Calculations on gamma-Ni2SiO4 (double counting: following, kelvin: 600) with r2SCAN+DMFT at 600 K with no U on the anions yield a magnetic ions' share of the states at the poorer edge of the gap by DMFT, taken as 0 if there is no gap or a wide band sets it of 0.00 %. Calculations on Mn4Rh2As3 (#38) (double counting: fixed, kelvin: 600) with r2SCAN+DMFT at 600 K with a fixed double counting yield a magnetic ions' share of the states at the poorer edge of the gap by DMFT, taken as 0 if there is no gap or a wide band sets it of 0.00 %. Calculations on Rh2VSn (I4/mmm) (double counting: fixed, kelvin: 600) with r2SCAN+DMFT at 600 K with a fixed double counting yield a magnetic ions' share of the states at the poorer edge of the gap by DMFT, taken as 0 if there is no gap or a wide band sets it of 0.00 %. With r2SCAN+DMFT at 600 K, we obtain for BiRu2O6 (#162) (double counting: following, kelvin: 600) a magnetic ions' share of the states at the poorer edge of the gap by DMFT, taken as 0 if there is no gap or a wide band sets it of 0.00 %.